According to LDA, orthorhombic Al3P2As in Pmm2 (sheared by +2.4% between the [001] and [100] axes) has a direction-averaged hole mass m_h (harmonic mean) of 0.301 m_e.